According to DFT (r2SCAN), Mo1 Pt1 Ta2 (P4/mmm) has an optical dielectric constant (real part, 633 nm) of 12 and an ε″(633 nm) of 48. At the DFT (r2SCAN) level, Sr2PdZn3 (Fmmm) shows an optical dielectric constant (real part, 633 nm) of -12 and an ε″(633 nm) of 9.0. At the DFT (r2SCAN) level, Co1 Ru1 Zr2 (P4/mmm) shows an optical dielectric constant (real part, 633 nm) of 9.8 and an ε″(633 nm) of 20. According to DFT (r2SCAN), In1 Mg1 Sr4 (P4/mmm) has an optical dielectric constant (real part, 633 nm) of -7.0 and an ε″(633 nm) of 5.8. According to r2SCAN+rVV10, Co2 Pd1 Te6 (P-31m) has an optical dielectric constant (real part, 633 nm) of -0.72 and an ε″(633 nm) of 23. At the DFT (r2SCAN) level, H1 Sr9 Tl4 (I4/m) shows an optical dielectric constant (real part, 633 nm) of -3.7 and an ε″(633 nm) of 13. At the DFT (r2SCAN) level, Mn1 Nb2 Pd1 (P4/mmm) shows an optical dielectric constant (real part, 633 nm) of -5.9 and an ε″(633 nm) of 31. According to DFT (r2SCAN), Ba2 Ga3 Pt4 Si1 (P-4m2) has an optical dielectric constant (real part, 633 nm) of -9.5 and an ε″(633 nm) of 15. At the DFT (r2SCAN) level, In1 Sc1 Sn1 Zn1 (Pmmm) shows an optical dielectric constant (real part, 633 nm) of -14 and an ε″(633 nm) of 26. According to DFT (r2SCAN), Ag1 Cu4 Gd1 (F-43m) has an optical dielectric constant (real part, 633 nm) of -6.0 and an ε″(633 nm) of 21. According to DFT (r2SCAN), C1 S2 Se1 Y4 (P2/m) has an optical dielectric constant (real part, 633 nm) of 1.6 and an ε″(633 nm) of 3.8. At the DFT (r2SCAN) level, Ca2 Cu3 Si1 (Cm) shows an optical dielectric constant (real part, 633 nm) of -2.5 and an ε″(633 nm) of 19. At the DFT (r2SCAN) level, TiMoS3 (P21/m) shows an optical dielectric constant (real part, 633 nm) of 6.7 and an ε″(633 nm) of 9.0. At the DFT (r2SCAN) level, CuZnSe2 (Cm) shows an optical dielectric constant (real part, 633 nm) of -0.16 and an ε″(633 nm) of 1.3. According to DFT (r2SCAN), N1 P2 V5 (Pbam) has an optical dielectric constant (real part, 633 nm) of -1.9 and an ε″(633 nm) of 28. According to DFT (r2SCAN), Mg1 Pt3 Zn2 (P4/mmm) has an optical dielectric constant (real part, 633 nm) of -7.0 and an ε″(633 nm) of 16. According to DFT (r2SCAN), Mo3 Nb2 V1 (P4/mmm) has an optical dielectric constant (real part, 633 nm) of -1.2 and an ε″(633 nm) of 24. According to DFT (r2SCAN), Fe1 Ga2 Nb6 (P-62m) has an optical dielectric constant (real part, 633 nm) of 0.38 and an ε″(633 nm) of 26. According to DFT (r2SCAN), Ga1 Mg3 Rh4 (P4/mmm) has an optical dielectric constant (real part, 633 nm) of -3.2 and an ε″(633 nm) of 14. At the r2SCAN+rVV10 level, Ge2 In1 Te3 Y6 (C2/m) shows an optical dielectric constant (real part, 633 nm) of 4.7 and an ε″(633 nm) of 9.4. At the r2SCAN+rVV10 level, As2 In1 Sr2 (Cmc21) shows an optical dielectric constant (real part, 633 nm) of 8.9 and an ε″(633 nm) of 5.7. At the DFT (r2SCAN) level, Zr3NiSi2 (Pnma) shows an optical dielectric constant (real part, 633 nm) of 1.5 and an ε″(633 nm) of 20. At the DFT (r2SCAN) level, Ag1 Ge2 La1 Pd1 (I-4m2) shows an optical dielectric constant (real part, 633 nm) of 0.62 and an ε″(633 nm) of 13. According to DFT (r2SCAN), Mg1 Nb1 Zr2 (C2/m) has an optical dielectric constant (real part, 633 nm) of -7.2 and an ε″(633 nm) of 25.